formula	space group	case	functional	remark	κ<sub>lat</sub> at room temperature with the defect modeled as a pure force-constant perturbation [W m⁻¹ K⁻¹]
4H-SiC	P63mc	K on Si's site, 4H polytype, quasi-cubic (k) Si site, charge +1, 2 unpaired electrons, no free-carrier scattering, 1e20 defects/cm³, averaged over directions	PBEsol (partly with r²SCAN force constants) + T-matrix and Boltzmann transport	the same calculation in r2SCAN missed its lab check on dopants that give free carriers; the defect's scattering is probably a little low; leaves out scattering by the defect's spin or reorientation; from a small supercell, whose images affect the defect strongly	123